crystal, case, theory, remark, "ΔW_sep per solute atom (Rice-Wang), solute at the most stable site of either fracture surface, negative for embrittlement [eV]"
Y at the Σ5 (310)[001] symmetric tilt grain boundary in fcc Cu, one solute atom per 0.81 nm², RPBE, only its sign in r2SCAN was checked against measurements, 0.64